Task: estimate the rVV10 result for monoclinic LiH<sub>2</sub>I (P2<sub>1</sub>/m, No. 11) (remark: without LO-TO splitting).
Answer: highest Γ-point phonon frequency 4249 cm^-1

Q: What does r²SCAN give for vacancy-ordered double perovskite PtRb<sub>2</sub>Cl<sub>6</sub> (remark: without LO-TO splitting)?
A: The highest Γ-point phonon frequency is 339 cm^-1.

Q: What does WC give for trigonal PbCaSO<sub>6</sub> (P312, No. 149) (remark: without LO-TO splitting)?
A: The highest Γ-point phonon frequency is 678 cm^-1.

Q: What does PET-OMat-S (machine-learned potential) give for tetragonal Pb<sub>5</sub>C<sub>4</sub>Ge (I-4m2, No. 119) ((001)-plane biaxial strain: +1%) (remark: without LO-TO splitting)?
A: The highest Γ-point phonon frequency is 483 cm^-1.

Task: estimate the rVV10 result for Cu2VS4 (P-42m) (+2.4% biaxial strain in the (001) plane) (remark: without LO-TO splitting).
Answer: highest Γ-point phonon frequency 435 cm^-1

Task: estimate the optPBE-vdW result for rhombohedral Zn<sub>2</sub>SiGeSe<sub>6</sub> (R3, No. 146) (remark: without LO-TO splitting).
Answer: highest Γ-point phonon frequency 330 cm^-1

Q: What does GGA-PBEsol give for tetragonal LuFr<sub>3</sub>F<sub>6</sub> (I4/m, No. 87) (remark: without LO-TO splitting)?
A: The highest Γ-point phonon frequency is 468 cm^-1.

Task: estimate the SevenNet-0 (machine-learned potential) result for tetragonal Fe<sub>3</sub>WSi<sub>2</sub> (P4/mmm, No. 123) (under uniaxial strain of -0.75% in the [100] direction) (remark: without LO-TO splitting).
Answer: highest Γ-point phonon frequency 369 cm^-1

Task: estimate the GGA-PBEsol result for rhombohedral NbScP<sub>2</sub> (R-3m, No. 166) (remark: without LO-TO splitting).
Answer: highest Γ-point phonon frequency 373 cm^-1

Task: estimate the r²SCAN result for orthorhombic GaY<sub>3</sub>O<sub>6</sub> (Cmc2<sub>1</sub>, No. 36) (pressurized to 8 GPa) (remark: without LO-TO splitting).
Answer: highest Γ-point phonon frequency 702 cm^-1

Q: What does BEEF-vdW give for orthorhombic WYO<sub>4</sub> (Cmmm, No. 65) (remark: without LO-TO splitting)?
A: The highest Γ-point phonon frequency is 776 cm^-1.

Task: estimate the PET-MAD-S 1.6 (machine-learned potential) result for orthorhombic Ti<sub>2</sub>BC (Amm2, No. 38) (remark: without LO-TO splitting).
Answer: highest Γ-point phonon frequency 670 cm^-1

Q: What does r²SCAN give for tetragonal ScB<sub>3</sub>N<sub>4</sub> (P-4m2, No. 115) (remark: without LO-TO splitting)?
A: The highest Γ-point phonon frequency is 1104 cm^-1.

Task: estimate the LDA result for trigonal CdSr<sub>2</sub>I<sub>6</sub> (P-31m, No. 162) (pressurized to 4.5 GPa) (remark: without LO-TO splitting).
Answer: highest Γ-point phonon frequency 181 cm^-1

Task: estimate the GGA-PBEsol result for AlGa2NAs2 (Imm2) (remark: without LO-TO splitting).
Answer: highest Γ-point phonon frequency 486 cm^-1

Q: What does r²SCAN give for tetragonal Ag<sub>2</sub>BeGeS<sub>4</sub> (I-42m, No. 121) (remark: without LO-TO splitting)?
A: The highest Γ-point phonon frequency is 550 cm^-1.